First-principles data

r2SCAN+rVV10 predicts that wurtzite ZnO with 4.17% Mn on the cation sublattice (zero stress, single Zn₄₆Mn₂O₄₈ SQS, lowest-energy unconstrained switching path found, 48 f.u. reversed) has a volume per cation site (at the transition state) of 24.04 Å³, a c/a ratio (at the transition state) of 1.608 and a computed band gap (at the transition state) of 0.2 eV. r2SCAN+rVV10 gives rock salt Al0.75Sc0.25N with Ca on 8.33% of the cation sites and Ti on 8.33% of the cation sites (stress-free, one quasi-random Al28Sc12Ti4Ca4N48 cell) a volume per cation site of 19.45 Å³. r2SCAN+rVV10 gives wurtzite AlN with Li on 4.17% of the cation sites and Si on 8.33% of the cation sites (stress-free, one quasi-random Al42Si4Li2N48 cell, lowest unconstrained path found for polarization reversal in 48 formula units) a volume per cation site (at the transition state) of 20.93 Å³, a c/a ratio (at the transition state) of 1.615 and a computed band gap (at the transition state) of 3.7 eV. r2SCAN+rVV10 gives t-phase Hf₀.₅Zr₀.₅O₂ (space group P42/nmc) with 6.25 cation% Al and 6.25 cation% Ta (epitaxially strained to the (001) plane of the polar phase at 0% biaxial strain, in its own lowest-energy orientation, single Hf₁₄Zr₁₄Al₂Ta₂O₆₄ SQS) (remark: the tetragonal cell is distorted, and is tetragonal only on average) a volume per cation site of 33.12 Å³ and a mean in-plane stress (positive if tensile) of -1.7 GPa. r2SCAN+rVV10 predicts that polar orthorhombic HfO₂ with Ti substituting for 6.25% of the cations ((001) film, +1% biaxial strain, Hf₃₀Ti₂O₆₄ SQS cell, homogeneous polarization switching with polar and spacer layers interchanged) has a volume per cation site (at the transition state) of 33.67 Å³ and a computed band gap (at the transition state) of 3.2 eV. r2SCAN+rVV10 gives antipolar orthorhombic (Pbca) HfO2 with Ti on 12.5% of the cation sites (clamped to the polar phase's (001) plane at +2% biaxial strain, in its own lowest orientation, one quasi-random Hf28Ti4O64 cell) a volume per cation site of 32.92 Å³ and a mean in-plane stress (positive if tensile) of 8.0 GPa. r2SCAN+rVV10 predicts that polar orthorhombic (Pca21) Hf0.5Zr0.5O2 with Al on 3.12% of the cation sites, Sc on 3.12% of the cation sites and compensating vacancies on 1.56% of the O sites (stress-free, one quasi-random Hf15Zr15AlScO63 cell, lowest unconstrained path found for polarization reversal in 32 formula units) has a volume per cation site (at the transition state) of 33.54 Å³ and a computed band gap (at the transition state) of 4.5 eV. r2SCAN+rVV10 gives Ca-doped polar orthorhombic ZrO₂ (Pca2₁) with Ca on 6.25% of cation sites and charge-compensating vacancies on 3.12% of O sites (epitaxially strained to the (001) plane of the polar phase at -2% biaxial strain, in its own lowest-energy orientation, single Zr₃₀Ca₂O₆₂ SQS) a volume per cation site of 33.74 Å³ and a mean in-plane stress (positive if tensile) of -4.5 GPa. r2SCAN+rVV10 predicts that polar orthorhombic (Pca21) HfO2 with Y on 12.5% of the cation sites and compensating vacancies on 3.12% of the O sites ((001) film at +2% biaxial strain, one quasi-random Hf28Y4O62 cell) has a volume per cation site of 34.82 Å³, a mean polar displacement of the anions from their fluorite sites of 0.232 Å and a mean in-plane stress (positive if tensile) of 7.7 GPa.